Ba8Pt3Cu (R-3m), (0001) surface / r²SCAN+rVV10 / E_surf 0.26 J/m^2
CoKMn2O6 (Cmcm) / r²SCAN+U / shear modulus μ 38 GPa / Young's modulus E 98 GPa